r2SCAN+rVV10 gives Rb2LiSrBr5 [Cmc2_1] a mh* (∥ a) of 3.9 m₀, a c-axis hole mass mh,c of 6.2 m₀ and a hole effective mass along b of 46 m₀.

r2SCAN+rVV10 predicts that CsYZnSe3 [Cmcm] has a mh* (∥ a) of 0.27 m₀, a c-axis hole mass mh,c of 2.1 m₀ and a hole effective mass along b of 4.3 m₀.

r2SCAN meta-GGA predicts that Cs2OsO2F4 [I4/mmm] has an in-plane (ab) hole effective mass of 35 m₀.

r2SCAN+rVV10 predicts that C20H36N4O10 [P-1] has a mh at 13° to [100] of 39 m₀ and a hole effective mass at 23° from [1−11] of 45 m₀.

r2SCAN meta-GGA predicts that KMg(NH)(NH2) [Pnma] has a hole effective mass along b of 0.65 m₀ and a c-axis hole mass mh,c of 48 m₀.

r2SCAN meta-GGA gives Li2Ti2CoRhSn2 [P-4m2] an in-plane (ab) hole effective mass of 1.3 m₀ and a c-axis hole mass mh,c of 3.6 m₀.

r2SCAN+rVV10 gives AlS [C2/m] a mh at 14° to [100] of 0.20 m₀, a hole effective mass along b of 3.2 m₀ and a hole effective mass at 14° from the normal to the ab plane of 4.6 m₀.

r2SCAN+rVV10 gives AgSn2TeS3 [R-3m] an in-plane (ab) hole effective mass of 4.3 m₀ and a c-axis hole mass mh,c of 0.34 m₀.